Crystal & System & Functional & Remark & Number of itinerant carriers in the host bands per dopant \\
\hline
P-4m2 phase of InAlP2 with germanium substituted for 6.25% of its indium atoms (6.8×10²⁰ dopants per cm³) & neutral dopants arranged periodically in an ordered alloy, fixed undoped r2SCAN cell, without spin-orbit interaction & TASK on r²SCAN geometries & not checked against measurements; one dopant per cell can't show mixed charge states & 0.00 \\
MgZnO2 (Pmc2₁) with 12.5% Si substitution for Zn (2.6×10²¹ cm⁻³) & chemically ordered alloy, neutral supercell dopants, host r2SCAN lattice constants, m site symmetry, SOC neglected & LAK on r²SCAN geometries & not checked against measurements; the host is distorted throughout the cell; one dopant per cell can't show mixed charge states & 0.00 \\
GaAs:Hf (F-43m, N_Hf = 3.4×10²⁰ cm⁻³, 1.56% of Ga sites) & neutral dopants arranged periodically, fixed undoped r2SCAN cell, without spin-orbit interaction & LAK on r²SCAN geometries & not checked against measurements; one dopant per cell can't show mixed charge states & 0.00 \\
AlSb (F-43m) with Si on 3.12% of the Al sites (5.4×10²⁰ cm⁻³) & periodic array of neutral dopants, at the undoped r2SCAN+rVV10 lattice, no spin-orbit coupling & HSE06 on r²SCAN geometries & not checked against measurements; one dopant per cell can't show mixed charge states & 0.00 \\
selenium-doped 4H-SiC (P6_3mc) containing 3.0×10²¹ cm⁻³ of substitutional Se_Si (6.25% of that sublattice) & periodic supercell, dopant charge state q = 0, k site next to 4 C, undoped r2SCAN cell parameters, site point group Cs, SOC not included & HSE06 on r²SCAN geometries & not checked against measurements; another form is close in energy, and other methods may prefer it; one dopant per cell can't show mixed charge states & 0.00 \\
P-4m2 InAlP2 doped with 1.4×10²¹ cm⁻³ C (12.5% of the Al sites) & chemically ordered alloy, neutral supercell dopants, host r2SCAN lattice constants, m site symmetry, SOC neglected & HSE06 on r²SCAN geometries & not checked against measurements; another form is close in energy, and other methods may prefer it; one dopant per cell can't show mixed charge states & 0.00 \\
SnO2 (P42/mnm) with Mn on 4.17% of the Sn sites (1.1×10²¹ cm⁻³) & periodic array of neutral dopants, at the undoped r2SCAN lattice, no spin-orbit coupling & LAK on r²SCAN geometries & not checked against measurements; one dopant per cell can't show mixed charge states & 0.00 \\
4H-SiC (P63mc) with S on 6.25% of the Si sites (3.0×10²¹ cm⁻³) & periodic array of neutral dopants, site beside 4 C (quasi-cubic), at the undoped r2SCAN lattice, site symmetry m, no spin-orbit coupling & HSE06 on r²SCAN geometries & not checked against measurements; one dopant per cell can't show mixed charge states & 0.00 \\